Calculated properties

| Formula | Symmetry | System | Functional | Remark | Electron work function [eV] |
|---|---|---|---|---|---|
| Sc4S | R-3m | (10-11) surface, 8.8 Å film | HSE12s | doubtful: the cells may differ in a second way, such as a distortion that only some of them made, so their differences needn't come from the stated change | 3.60 |
| Sn2S3Te | Pmc21, no. 26 | 2D form, 2L | rVV10 | doubtful | 5.80 |
| Ti2RuB2 | P4/mbm, no. 127 | (100) facet, film thickness 11.6 Å | r2SCAN meta-GGA | - | 3.80 |
| Ta3MoGa2C2 | P3m1, no. 156 | (11-20) facet, film thickness 4.6 Å | vdW-DF3-opt1 | - | 4.03 |
| BaIrIn2 | Cmcm, no. 63 | (110) facet, film thickness 12.3 Å | HSE06 hybrid DFT | - | 3.85 |
| Zr2IrP | P21/m | (001) surface, 14.1 Å film | HSE06 hybrid DFT | - | 2.24 |
| IrNi3Se8 | - | 2D form | MS-B86bl | - | 5.17 |
| Y2PtIn | P4/mmm, no. 123 | (110) facet, film thickness 5.0 Å | r2SCAN meta-GGA | - | 3.26 |
| MgCu4P2 | P42/mnm | (001) surface, 7.4 Å film | r2SCAN meta-GGA | doubtful | 5.09 |
| CoPtCu4 | P-3m1 | (10-10) surface, 6.7 Å film | HSE12s | - | 4.55 |
| Zr2Mo2C3 | R3m, no. 160 | (11-20) facet, film thickness 7.9 Å | r2SCAN meta-GGA | - | 3.33 |
| Mg2La3In | P4/mmm, no. 123 | (110) facet, film thickness 8.3 Å | GGA-PBEsol | - | 3.29 |
| NbRhAu | I4mm, no. 107 | (110) facet, film thickness 7.1 Å | DFT-LDA | - | 5.11 |
| Hf4MoGe3 | I4/mcm, no. 140 | (101) facet, film thickness 9.3 Å | GGA-PBEsol | - | 3.88 |
| Hf2Ga2Al | Fdd2, no. 43 | (100) facet, film thickness 11.6 Å | HSE03 | - | 4.00 |
| CaLaZnIn | - | (110) film, about 8 Å thick | GGA-PBEsol | - | 3.43 |